Calculated properties

Compound; Symmetry; System; Theory; Remark; Result
tetragonal KAsTe2; P4/mbm, #127; -; DFT (LDA); -; density of states within about 0.2 eV of the Fermi level 0.685 states/eV per atom
orthorhombic ordered Ge0.5SiSn0.5C; Imm2, #44; -; DFT-PBEsol; -; formation energy 0.3 eV/atom
Ga5AlN6; R3; -; GFN1-xTB (tight binding); -; bulk modulus 98 GPa
tetragonal ordered Si0.5Ge0.5; I-4m2, #119; -; DFT-r2SCAN; -; formation energy 0.4 eV/atom
trigonal Ti3GeO8; P3m1, #156; +2% (11-20) biaxial strain; MACE-MPA-0 (machine-learned potential); -; volume 24 Å³/atom
tetragonal Sc2ZnSn; P4/mmm, #123; -; SevenNet-l3i5 (machine-learned potential); doubtful: it relaxed to a cell whose proportions differ from the given one's by over 8%; "elastic constant C44 17.43 GPa; Poisson's ratio (Hill average) 0.405; longitudinal speed of sound in a polycrystal 3.911 km/s; transverse speed of sound in a polycrystal 1.560 km/s; elastic Debye temperature 191.3 K"
trigonal Cd5HgS6; P3m1, #156; under +1.12% shear between [0001] and [11-20]; DFT (LDA); -; "hole mass (harmonic mean over directions) 0.218 m_e; energy relative to the unstrained cell 0.144 meV/atom; shear stress 0.168 GPa"
rhombohedral CuAlCr2S6; R3, #146; -; MACE-MPA-0 (machine-learned potential); -; lowest optical phonon at the zone centre (negative if imaginary) 62.75 cm⁻¹